Computed values

Formula  Symmetry  Method  Result
orthorhombic Ag₄Bi₂O₅  Pnna, #52  r²SCANh  theoretical smallest direct gap 2.86 eV; theoretical electronic band gap E_g with SOC included 2.69 eV; density 8.46 g cm⁻³; energy relative to the most stable decomposition products 3 meV atom⁻¹
Sn3Se3S  P21/m  HSE06 hybrid DFT  theoretical smallest direct gap 0.36 eV
monoclinic Na₅Zr₂F₁₃  C2/m, #12  HSE06 hybrid DFT  theoretical smallest direct gap 8.60 eV
tetragonal LaCdSbO  P4/nmm, #129  HSE06 hybrid DFT  theoretical smallest direct gap 1.45 eV; theoretical electronic band gap E_g with SOC included 1.04 eV